Task: estimate the MEAM (force field) result for CuPt4 (space group I4/m) (+1.6% biaxial strain in (001), no Poisson relaxation).
Answer: energy relative to the unstrained cell 11.29 meV/atom and mean in-plane stress, positive in tension 7.470 GPa

Task: estimate the CHGNet 0.3.0+D3(BJ) (machine-learned potential) result for ordered Ga0.25Al0.75N (space group R3m) ((0001) in-plane biaxial strain of +2%).
Answer: energy relative to the unstrained cell 10.09 meV/atom and mean in-plane stress, positive in tension 7.133 GPa

Task: estimate the HSE06 result for Cu3Ni3Sn2 (space group Fmmm) ((100) in-plane biaxial strain of +3%) (remark: doubtful).
Answer: energy relative to the unstrained cell 1.434 meV/atom

Task: estimate the PBEsol result for beta-cristobalite-type GeO2 (space group I-42d) (+3% biaxial strain in (001), no Poisson relaxation).
Answer: energy relative to the unstrained cell 4.003 meV/atom and mean in-plane stress, positive in tension 1.549 GPa

Task: estimate the PBEsol result for Sn3Pb3S2Se4 (space group C2) (+1% biaxial strain in (010), no Poisson relaxation).
Answer: energy relative to the unstrained cell 2.115 meV/atom and mean in-plane stress, positive in tension 1.251 GPa

Q: What does rev-vdW-DF2 give for ZrS2 (space group P63mc) (uniaxially strained by +3.6% along [0001], zero transverse strain)?
A: The energy relative to the unstrained cell is 2.582 meV/atom and the uniaxial stress, positive in tension is 0.926 GPa.

Q: What does SevenNet-l3i5 (machine-learned potential) give for rocksalt BaO ((001) in-plane biaxial strain of -1.2%)?
A: The energy relative to the unstrained cell is 2.656 meV/atom and the mean in-plane stress, positive in tension is -1.652 GPa.

Task: estimate the PBEsol result for Al4P3As (space group R3m) (-0.5% biaxial strain in the (0001) plane).
Answer: energy relative to the unstrained cell 0.627 meV/atom and mean in-plane stress, positive in tension -0.910 GPa

Task: estimate the LDA result for InAl2NAs2 (space group P3m1) ((0001) in-plane biaxial strain of +3%).
Answer: energy relative to the unstrained cell 18.55 meV/atom and mean in-plane stress, positive in tension 4.793 GPa

Q: What does PBEsol give for MgCdSSe (space group Pmm2) ((010) in-plane biaxial strain of +1.6%)?
A: The energy relative to the unstrained cell is 3.119 meV/atom and the mean in-plane stress, positive in tension is 1.331 GPa.

Task: estimate the PET-OMAD-S+D3(BJ) (machine-learned potential) result for TeSe2 (space group C2) (-2.25% biaxial strain in the (010) plane) (remark: doubtful: it relaxed to a cell whose proportions differ from the given one's by over 8%).
Answer: energy relative to the unstrained cell -8.404 meV/atom and mean in-plane stress, positive in tension -1.203 GPa

Task: estimate the rMS-RPBEl result for AlN ((11-20) in-plane biaxial strain of -2.4%).
Answer: energy relative to the unstrained cell 15.40 meV/atom and mean in-plane stress, positive in tension -9.344 GPa